Simulation summary

* orthorhombic Sn2Si11C [#44]: r2SCAN DOS near EF (about ±0.4 eV) 0.105 states/eV per atom
* trigonal SnNbTiS6 [#163]: r²SCAN+D3(BJ) (remark: doubtful: the average over energy may be far from the value at the Fermi level itself, and can even change the other way) DOS near EF (about ±0.4 eV) 0.255 states/eV per atom
* orthorhombic V3WO8 [#65], ε_biax = -2% in the (001) plane: PBEsol DOS near EF (about ±0.4 eV) 0.495 states/eV per atom, spin polarization near the Fermi level 62.14 %, largest local magnetic moment (spin contribution) 1.500 Bohr magnetons, strain energy per atom 10.99 meV/atom, mean in-plane stress (negative in compression) -8.406 GPa
* C14 Cr2Ti, ε_biax = -1.5% in the (10-10) plane: r²SCAN-L DOS near EF (about ±0.4 eV) 0.751 states/eV per atom
* VSnS3Se [Ima2], +2% biaxial strain in the (001) plane, other dimensions held: r2SCAN DOS near EF (about ±0.4 eV) 0.465 states/eV per atom, spin polarization near the Fermi level 64.28 %, largest local magnetic moment (spin contribution) 1.253 Bohr magnetons, strain energy per atom 5.104 meV/atom, mean in-plane stress (negative in compression) 1.752 GPa
* cubic platinum diselenide (PtSe2) [#205]: mTASK DOS near EF (about ±0.4 eV) 0.558 states/eV per atom
* orthorhombic dimolybdenum carbide (Mo2C) [#62]: LDA DOS near EF (about ±0.4 eV) 0.516 states/eV per atom
* HfZrB [C2/m]: r2SCAN DOS near EF (about ±0.4 eV) 0.536 states/eV per atom